{"compound": "CoNiSn4 (11-20)", "space_group": "R-3m, rhombohedral", "system": "film thickness 4.3 Å", "method": "DFT-PBEsol", "surface energy per unit area [J m⁻²]": 0.96}
{"compound": "C11b Cr2Al", "space_group": "I4/mmm, tetragonal", "system": "Cu replacing Cr (Cu_Cr), sublattice concentration 1/18", "method": "r2SCAN+rVV10", "energy of substitution [eV]": 0.22}
{"compound": "BaCdCr2O8", "space_group": "I-4m2, tetragonal", "method": "DFT-r2SCAN", "volume [Å³/atom]": 15.4}
{"compound": "MgSnP2O8", "space_group": "C2/m, monoclinic", "method": "DFT-PBEsol", "lowest photon energy hν with α ≥ 10 μm⁻¹ [eV]": 4.613, "R at 589 nm [%]": 8.502, "RI at 589 nm": 1.823, "absorption index k at 589 nm": 0.000, "RI at 193 nm": 1.875, "absorption index k at 193 nm": 0.216}
{"compound": "Cs2MgBr4", "space_group": "I4/mmm, tetragonal", "method": "DFT-PBEsol", "electron effective mass m* [m₀]": 0.35}
{"compound": "Fe5Al", "space_group": "C2/m, monoclinic", "system": "Ni replacing Fe (Ni_Fe) (next to 8 Fe), sublattice concentration 1/20", "method": "DFT-r2SCAN", "lattice parameter along the a axis [Å]": 4.011, "cell parameter along the b axis [Å]": 12.01, "c [Å]": 2.993, "average nearest-neighbor distance at the 8-coordinate dopant site [Å]": 2.495, "relative change in mean atomic volume [%]": -0.028}
{"compound": "Nb6MoSn", "space_group": "Pm-3, cubic", "system": "As replacing Sn (As_Sn), sublattice concentration 1/4", "method": "DFT-r2SCAN", "lattice parameter along the a axis [Å]": 5.233, "average nearest-neighbor distance at the 12-coordinate dopant site [Å]": 2.892, "relative change in mean atomic volume [%]": -1.088}
{"compound": "Cs4TlCl5 (110)", "space_group": "I4, tetragonal", "system": "film thickness 15.1 Å", "method": "DFT (LDA)", "ionization potential (IP) [eV]": 5.28}
{"compound": "MgZnO2", "space_group": "Pmma", "system": "(100) surface, 10.6 Å film", "method": "r2SCAN+D4", "E_vac − E_CBM [eV]": 2.32}
{"compound": "ScRhPtIn", "system": "film, in (100) orientation,, roughly 11 Å in thickness, outermost In sites occupied by Sn", "method": "DFT-PBEsol", "work function Φ [eV]": 4.03}
{"compound": "Cr2Te2BrI", "system": "Pb replacing Cr (Pb_Cr) (next to 2 Br and 4 Te) in a sheet, sublattice concentration 1/12", "method": "DFT-PBEsol", "remark": "doubtful", "work function Φ [eV]": 5.47}
{"compound": "TiSn2S2Se4", "space_group": "C2/m, monoclinic", "method": "rev-vdW-DF2", "volume [Å³/atom]": 23.9}
{"compound": "AgAuS2", "space_group": "C2/m, monoclinic", "system": "neutral interstitial Ag (Ag_i), supercell size: 36 atoms, reference: pure elements", "method": "N12", "remark": "doubtful: it includes the strain energy of another functional's geometry", "energy of formation [eV]": 0.59}
{"compound": "MgAgInSeS2", "space_group": "Cm, monoclinic", "method": "PET-OMat-S (machine-learned potential)", "bulk modulus K [GPa]": 48}
{"compound": "SnPt3Se8", "space_group": "P2/m, monoclinic", "system": "neutral Se-on-Pt antisite defect (Se_Pt) (site 3 of 3), 24-atom host supercell", "method": "r2SCAN+D3(BJ)", "mean outward relaxation of the nearest neighbours around the defect [Å]": 0.143, "maximum host-atom displacement [Å]": 0.148}
{"compound": "CoPt2", "space_group": "I41/amd", "method": "DFT-r2SCAN", "spin polarization near E_F [%]": -40.10, "maximum atom-resolved spin moment [Bohr magnetons]": 2.281}